First-principles data

| formula | space group | method | bulk elastic modulus [GPa] |
|---|---|---|---|
| LaPd<sub>2</sub>GeSi | I4mm, tetragonal | r²SCAN | 120 |